Crystal; Symmetry; Case; Functional; Result
Al3IrPt2; #139; -; r²SCAN; "cell length a 4.031 angstrom; c-axis lattice parameter 20.91 angstrom"
tausonite (O3SrTi); -; As incorporated on the Ti sublattice, 1 in 8; r²SCAN; "cell length a 3.894 angstrom; change in cell volume per atom -1.009 %"
AlCuSTe; #9; Se incorporated on the Te sublattice, 1 in 10; r²SCAN; "cell length a 7.975 angstrom; unit-cell parameter b 7.972 angstrom; c-axis lattice parameter 6.806 angstrom; average nearest-neighbor distance at the 4-coordinate dopant site 2.460 angstrom; change in cell volume per atom -1.122 %"
LaPdZn; Pnma; Ga substituting for Zn, 1 in 8; r²SCAN; "cell length a 7.147 angstrom; unit-cell parameter b 4.520 angstrom; c-axis lattice parameter 7.987 angstrom; average nearest-neighbor distance at the 4-coordinate dopant site 2.688 angstrom; change in cell volume per atom 0.088 %"
Pd4ScSn2Y; #166; Al incorporated on the Sn sublattice, 1 in 8; r²SCAN; "cell length a 4.628 angstrom; c-axis lattice parameter 23.74 angstrom; average nearest-neighbor distance at the 14-coordinate dopant site 3.020 angstrom; change in cell volume per atom -0.788 %"
O5Ti4; #87; vanadium incorporated on the Ti sublattice, 1 in 16; r²SCAN; "cell length a 6.625 angstrom; c-axis lattice parameter 4.120 angstrom; average nearest-neighbor distance at the 6-coordinate dopant site 2.082 angstrom; change in cell volume per atom 0.311 %"
B4H16LiY; #111; -; r2SCAN+D3(BJ); cell length a 6.094 angstrom
IrSiTa; #62; Hf incorporated on the Ta sublattice, 12.5% Hf; r²SCAN; "cell length a 6.408 angstrom; unit-cell parameter b 3.799 angstrom; c-axis lattice parameter 7.287 angstrom; average nearest-neighbor distance at the 15-coordinate dopant site 2.971 angstrom; change in cell volume per atom 0.786 %"